Calculated properties

transition state of the gas-phase protolysis V(N(CH3)2)4 + HCOOH → V(N(CH3)2)3(HCOO) + HN(CH3)2, doublet path / ωB97X-D3(BJ) / imaginary frequency magnitude 100 cm^-1 / net Hirshfeld charge on the first reactant moiety 0.12 e / α minus β electron population on the first reactant's atoms 1.00
the transition state of the gas-phase addition Ta((CH3)3CN)(N(CH3)2)3 + BCl3 → Ta(BCl2NC(CH3)3)(N(CH3)2)3Cl, singlet path, step 2 of 2 / ωB97X-D3(BJ) / imaginary frequency magnitude 43 cm^-1 / Ta–Cl distance for the extra bond between the two reactants 2.73 Å / Mayer bond order (MBO) of the additional Ta–Cl bond linking the reactants 0.40 / net Hirshfeld charge on the first reactant moiety 0.20 e
SiCl4 + (CH3)2NNH2 → SiCl3NHN(CH3)2 + HCl protolysis transition state in the gas phase, singlet reaction channel / ωB97X-D3(BJ) / imaginary frequency magnitude 180 cm^-1 / net Hirshfeld charge on the first reactant moiety -0.34 e
the transition state of the gas-phase protolysis NiCl2 + HN(CH3)2 → Ni(N(CH3)2)Cl + HCl, triplet path / ωB97X-D3(BJ) / imaginary frequency magnitude 226 cm^-1 / net Hirshfeld charge on the first reactant moiety -0.08 e / α minus β electron population on the first reactant's atoms 1.68
the transition state of the gas-phase protolysis Sn(CH3)4 + PH3 → Sn(CH3)3(PH2) + CH4, singlet path / ωB97X-D3(BJ) / imaginary frequency magnitude 1445 cm^-1 / Sn–H distance for the extra bond between the two reactants 2.02 Å / Mayer bond order (MBO) of the additional Sn–H bond linking the reactants 0.17 / net Hirshfeld charge on the first reactant moiety 0.27 e
transition state of the gas-phase protolysis Mo((CH3)3CN)2Cl2 + CH3OH → Mo((CH3)3CN)2(CH3O)Cl + HCl, singlet path / ωB97X-D3(BJ) / imaginary frequency magnitude 384 cm^-1 / net Hirshfeld charge on the first reactant moiety 0.00 e
transition state for the gas-phase protolysis reaction Ti(NH$_2$)$_3$F + NH$_3$ → Ti(NH$_2$)$_4$ + HF, singlet path / ωB97X-D3(BJ) / imaginary frequency magnitude 140 cm^-1 / net Hirshfeld charge on the first reactant moiety -0.05 e
the transition state of the gas-phase oxidative addition CuCl + HBr → CuHBrCl, triplet path / ωB97X-D3(BJ) / imaginary frequency magnitude 413 cm^-1 / net Hirshfeld charge on the first reactant moiety 0.01 e / α minus β electron population on the first reactant's atoms 1.68
transition state of the gas-phase ligand metathesis of GeH$_3$CH$_3$ with Al(CH$_3$)$_3$ yielding GeH$_2$(CH$_3$)$_2$ and AlH(CH$_3$)$_2$, singlet path / ωB97X-D3(BJ) / imaginary frequency magnitude 342 cm^-1 / Ge–Al distance for the extra bond between the two reactants 2.71 Å / Mayer bond order (MBO) of the additional Ge–Al bond linking the reactants 0.28 / net Hirshfeld charge on the first reactant moiety 0.06 e
TS(W(CO)$_5$ + HBr → WHBr(CO)$_5$, gas-phase oxidative addition), singlet path, step 2 of 2 / ωB97X-D3(BJ) / imaginary frequency magnitude 428 cm^-1 / net Hirshfeld charge on the first reactant moiety 0.06 e
the transition state of the gas-phase insertion RhH(CO)4 + SiCl2 → Rh(SiHCl2)(CO)4, singlet path / ωB97X-D3(BJ) / imaginary frequency magnitude 341 cm^-1 / C–Si distance for the extra bond between the two reactants 2.48 Å / Mayer bond order (MBO) of the additional C–Si bond linking the reactants 0.39 / net Hirshfeld charge on the first reactant moiety 0.22 e